Computed values

| Compound | Symmetry | Theory | Density-of-states mass of the electrons [mₑ] | Electron mass in the lightest direction [mₑ] | Electron mass in the heaviest direction [mₑ] | Electrons' distance to the next band at their edge [eV] | Density-of-states mass of the holes [mₑ] | Hole mass in the lightest direction [mₑ] |
|---|---|---|---|---|---|---|---|---|
| barium monoferrite (Fe2BaS4) | - | r²SCAN+rVV10 | 7.57 | 2.66 | 3.20 | 0.22 | 6.90 | 0.78 |
| CaWO4 | I41/a | DFT (r2SCAN) | 3.74 | 3.10 | 6.26 | 0.46 | 6.41 | 2.26 |
| KGeAs | P6_3mc | r²SCAN+rVV10 | 0.12 | 0.11 | 0.18 | 0.58 | 1.18 | 0.15 |
| Ag3RbTeSe | C2/m | r²SCAN+rVV10 | 0.19 | 0.17 | 0.24 | 1.17 | 1.66 | 0.16 |